As₄O₄SeTe in C2/m, no. 12 was studied in MACE-MPA-0 (machine-learned potential) (remark: without LO-TO splitting), where its maximum zone-center phonon frequency (no LO-TO splitting) equals 616 cm^-1. MgGeO2 in Cmc21 was studied in rev-vdW-DF2, where its theoretical min. direct gap equals 2.397 eV. Within GLLB-SC, ordered AlTe₀.₅Se₀.₂₅S₀.₂₅ in P3m1, no. 156 (ε_[11̄00] = -2%, uniaxial) is found to have a reciprocal of the direction-averaged inverse hole effective mass of 0.339 mₑ. Within LDA, AsSb₃Se₂Te₄ in R3m, no. 160 (remark: doubtful: the gap is so narrow that the bands may be crossed or inverted) is found to have a theoretical band gap of 0.04 eV. ordered In₀.₂₅Ga₀.₇₅Te₀.₃₇₅Se₀.₆₂₅ in P3m1, no. 156 (at p = 2 GPa) was studied in r2SCAN+D3(BJ), where its a equals 3.895 Å, its cell length c equals 32.05 Å, its crystal density equals 5.622 g/cm^3, its ⟨d_NN⟩ equals 2.510 Å, its shortest bond length from Se to its first coordination sphere equals 2.491 Å and its longest Se bond length in the first coordination shell equals 2.610 Å. Within PET-OMAD-S (machine-learned potential), LuGaAlN₃ in Imm2, no. 44 is found to have a formation energy per atom of -0.95 eV/atom. Mo6CoIr in Pm-3 (+1.5% biaxial strain in the (111) plane) was studied in PBE, where its atomic volume equals 15.3 Å^3/atom. ordered Mg₀.₅Zn₀.₅SnO₂ in Pmmm, no. 47 was studied in r2SCAN+rVV10, where its theoretical band gap equals 0.00 eV.